Simulation summary

* AlIrU in No. 189: r2SCAN meta-GGA average volume per atom 19 Å^3/atom
* SnGa2O4 in No. 40: r2SCAN meta-GGA crystal density 5.12 g/cm^3, energy relative to competing phases 69 meV/atom, cohesive energy 4.72 eV/atom